According to DFT-PBEsol, the (11-20) surface plane of trigonal Mg3SSeTe (P3m1, trigonal) (film thickness 8.5 Å) has a mean distance to the nearest neighbour of 2.499 Å, a distance between the film's outermost nuclei of 7.378 Å and a shortest distance between two atoms of 2.363 Å.
According to B3LYP, a neutral O_i center in orthorhombic disilicon dinitride oxide (Si2N2O) (Cmc21, orthorhombic) (30 atoms per supercell) has a computed widest gap near the Fermi level of 6.529 eV and a computed gap between filled and empty levels of 6.529 eV.
According to HSE06@PBE, the (10-10) surface plane of 6H-zinc(II) sulfide (P63mc, hexagonal) (film thickness 4.4 Å) has an electron affinity of 3.87 eV. In the lab, ZnS (zincblende, F-43m) shows an electron affinity of 3.9 eV.
At the HSE06@PBE level, a nanosheet of orthorhombic lead(II) selenide (PbSe) (Cmcm, orthorhombic) (3 ML) shows an ionization energy of 4.78 eV.
At the PET-OMAD-S (machine-learned potential) level, a neutral v_Si center (8-fold site) in C49 titanium disilicide (Si-rich limit, 30-atom supercell) shows a defect formation energy of 1.60 eV.
At the DFT-PBE level, orthorhombic hafnium germanate (HfGeO4) (Cmmm, orthorhombic) shows a lattice constant a of 6.580 Å, a lattice constant b of 6.716 Å, a lattice constant c of 3.077 Å, a density of 7.696 g/cm³, a mean distance to the nearest neighbour of 1.960 Å and a mean distance from Hf to its 6 nearest neighbours of 2.082 Å.
At the DFT-PBEsol level, a Sb_Nb center in orthorhombic NbVN2 (Pmm2, orthorhombic) (12.5% Sb-doped) (remark: doubtful: the average over energy may be far from the value at the Fermi level itself, and can even change the other way) shows a density of states within about 0.4 eV of the Fermi level of 0.171 states/eV per atom.
According to DFT-r2SCAN, the (0 1 0) surface plane of monoclinic Li2VO3 (Cc, monoclinic) (film thickness 4.2 Å) has a net moment of 0.17 μB/atom.